Simulation summary

Y₃BiTe₂ [C2/m, monoclinic], (101̄)-oriented surface / learned potential, on a structure that it relaxed and DFT didn't / OH adsorption energy E_ads by machine-learned force field (MLFF-optimised geometry, not re-optimised with DFT) -1.65 eV